Simulation summary

Task: estimate the r2SCAN on r2SCAN+rVV10 geometries result for a free-standing (101) film of 6 cation layers cut from tetragonal (P42/nmc) ZrO2 (indexed on a 3.6 × 3.6 × 5.2 Å cell, 1×2 cell, bare, doped with 1 Si for Zr per 91 Å² cell, dopants in the second cation layer) (remark: the same calculation in r2SCAN+rVV10 missed its lab check).
Answer: segregation energy E_seg with respect to the middle of the film (negative values favor segregation) -0.271 eV per Si